Calculated properties

1. Ti on Si's site near the interface of pseudomorphic Si0.75Ge0.25 on Si(001), distance from interface 1 into Si0.75Ge0.25 = 2.1 Å, 4 bonds to Si: r2SCAN (remark: one site in one model) thermodynamic charge transition level ε(0/-1) referenced to the Si0.75Ge0.25 valence band maximum 0.49 eV
2. 4H-SiC, Nb substitutional on Si (NbSi), 4H, Si(k) site, neutral charge state, 1 unpaired electron, defect concentration 1 × 10²⁰ cm⁻³: HSE06 (partly with r2SCAN force constants) + T-matrix and Boltzmann transport (remark: the same calculation in r2SCAN missed its lab check; leaves out scattering by the defect's spin or reorientation; rough, as its electronic state depends on the k-points; the force constants are rough) average inverse relaxation time for phonon-defect scattering at 2 THz 14 ns⁻¹, average inverse relaxation time for phonon-defect scattering at 3 THz 39 ns⁻¹, average inverse relaxation time for phonon-defect scattering at 4 THz 250 ns⁻¹, average inverse relaxation time for phonon-defect scattering at 6 THz 150 ns⁻¹, average inverse relaxation time for phonon-defect scattering at 8 THz 100 ns⁻¹, average inverse relaxation time for phonon-defect scattering at 12 THz 87 ns⁻¹
3. amorphous InGaZnO4 of low density (5.53 g/cm³), H atom (neighbours Zn at 1.82 Å (which has 3 O), In at 1.85 Å (4 O); nearest O at 2.33 and 2.58 Å) at an O vacancy holding one H (charge 0; as H on metal; the missing O was bonded to 2 In and 1 Ga; nearest metals In at 1.7 Å, In at 2.1 Å, Ga at 2.9 Å, Zn at 3.0 Å and Ga at 3.1 Å): r2SCAN (remark: a learned potential made the glass; it may ionize in a larger cell; this form is never the stable one in HSE06) s-channel spin population in the atom's projector augmented-wave sphere 0.045 electrons
4. P atom inserted into amorphous Ti37Al27C36, inserted into the largest voids, then relaxed, average over sites: RPBE on r2SCAN geometries (remark: not checked against measurements; a learned potential made the glass; an estimate, as the glass settled further at some sites) solution energy referenced to bulk P -0.37 eV